First-principles data

| Formula | Symmetry | System | Theory | Remark | Result |
|---|---|---|---|---|---|
| Fe1 Mn1 Ni2 | P4/mmm | - | DFT-PBE | - | average volume per atom 11.4 Å³/atom |
| TiPSe3 | - | sheet | DFT (LDA) | doubtful | density of states at the Fermi energy 0.696 states/eV per atom; spin polarisation in the vicinity of the Fermi level 13.12 %; highest spin moment of any atom 0.851 Bohr magnetons |
| N3 Ti2 W1 | I4/mmm | - | DFT-PBEsol | - | formation energy from the elements -1.33 eV per atom |
| Hf3Co4Ni2Si6 | F222 | - | DFT-PBE | doubtful: it includes the strain energy of another functional's geometry | formation energy from the elements -0.70 eV per atom |
| 1T-TiTe2 | P-3m1 | +3% biaxial strain in the (0001) plane | DFT (LDA) | - | density of electronic states g(E) within roughly 0.2 eV on either side of the Fermi level 0.491 states/eV per atom; avg. Fermi velocity vF 3.967 10⁵ m/s; strain-induced change in total energy 13.96 meV atom⁻¹; half-trace of the in-plane stress tensor (compression negative) 2.868 GPa |
| Ir1 Ni1 | R-3m | - | MACE-MPA-0 (machine-learned potential) | - | relative energy vs. P4/mmm ordering -31.55 meV atom⁻¹ |
| C1 Ge2 O2 | I-4m2 | - | r2SCAN+rVV10 | - | formation energy from the elements -0.80 eV per atom |
| Ge3 Hf3 N8 | Pm | - | DFT (LDA) | doubtful: it includes the strain energy of another functional's geometry | formation energy from the elements -0.93 eV per atom |
| Sb4 Te9 Y2 | - | sheet | HSEsol | - | theoretical lowest direct band-gap energy E_dir 1.446 eV |
| As1 Ga7 P6 | Imm2 | uniaxial [100] strain of +1% | GFN1-xTB (tight binding) | - | strain-induced change in total energy 0.690 meV atom⁻¹; uniaxial stress (tension positive) 0.971 GPa |
| Al1 B1 In4 N6 | P3m1 | - | DFT-PBEsol | - | length of lattice vector a 3.360 Å; c lattice constant 16.09 Å; density 6.131 g/cm3; mean distance to the closest neighbouring atom 1.948 Å; shortest In–X distance (X in the first shell) 2.109 Å; maximum first-shell In–neighbour separation r_max 2.169 Å |
| As4 Ba3 I4 P2 | P3m1 | - | DFT-PBE | - | average volume per atom 39.4 Å³/atom |